Formula  Space group  System  Method  Remark  Result
InSbS2  R3m, no. 160  -  r²SCAN  -  theoretical lowest direct band-gap energy E_dir 0.767 eV
InB3N3P  Amm2, no. 38  -  AM05  doubtful: it includes the strain energy of another functional's geometry  ΔHf -0.27 eV atom⁻¹
ZnIn4P4Te  R3m, no. 160  -  LDA  -  theoretical bandgap 0.31 eV
2H-YCuO2  P63/mmc, no. 194  -4.5% biaxial strain in the (0001) plane  GW (G₀W₀@r2SCAN)  -  absorption edge at α = 10 μm⁻¹ 3.739 eV; reflectivity at 589 nm 14.11 %; RI at 589 nm 2.203; extinction coefficient κ (λ = 589 nm) 0.000; RI at 193 nm 1.767; extinction coefficient κ (λ = 193 nm) 0.385
Ba2PtNi3  R-3m, no. 166  +2% uniaxial strain along [0001], other dimensions held  BEEF-vdW  -  DOS within ~0.2 eV of EF 0.489 states/eV per atom
Sc2Al3BN6  R3, no. 146  -  r²SCAN  -  average volume per atom 10.7 Å³ per atom
SrCuSe2  Cmcm, no. 63  -  GGA-PBEsol  -  DOS within ~0.2 eV of EF 0.144 states/eV per atom
U2Co3Si  P63/mmc, no. 194  -  r²SCAN  -  net magnetization 0.34 μ_B/atom